First-principles data

With DFT-LDA, we obtain for Cd3Ga2SnO8 (Cm) an E_f of -1.8 eV/atom. Calculations on delafossite CuInO2(10-10) surface (R-3m) (film thickness 5.8 Å) with r²SCAN+D3(BJ) yield a work function Φ of 5.7 eV. With PET-MAD-S 1.6 (machine-learned potential), we obtain for Sn4TeSe3 (Pm-3m) a volume of 29 Å^3/atom. With EAM (force field), we obtain for FeCo2Ni (Pmm2) a volume of 11 Å^3/atom. Calculations on NbS2 (R-3m) with PBE+D3(BJ) yield a volume of 19 Å^3/atom. Calculations on a neutral Ge interstitial in Ba2ZnGe2O7 (P-42_1m) (supercell size: 24 atoms, reference: pure elements) with DFT (PBEsol) yield a formation energy of 3.0 eV. Calculations on a Li substitutional on Zn in Zn2C (Pnnm) (1 in every 16 substituted) with DFT (PBEsol) yield an a of 4.758 angstrom, a lattice parameter b of 4.759 angstrom, a c-axis lattice parameter of 3.242 angstrom, a mean dopant-site bond length (CN = 3) of 2.193 angstrom and a relative variation of the volume per atom of -0.172 %. With rev-vdW-DF2, we obtain for K5NaSb2 (P3m1) (remark: doubtful: it includes the strain energy of another functional's geometry) an E_f of -0.4 eV/atom.